An Al atom occupying a Hf lattice site in Hf3SiO8 (space group I-42m) (4d position, fractional coordinates 0, 0.5, 0.25, optimal growth conditions for forming this defect) was studied in r²SCAN with HSE06 band edges, where its energy of defect formation with the Fermi level at the gap centre equals -0.23 eV. Within r²SCAN with HSE06 band edges, a Mn atom occupying a Sb lattice site in NaBa4Sb3O12 (space group Im-3m) (in the growth regime where the defect forms most readily) is found to have an energy of defect formation with the Fermi level at the gap centre of 1.45 eV.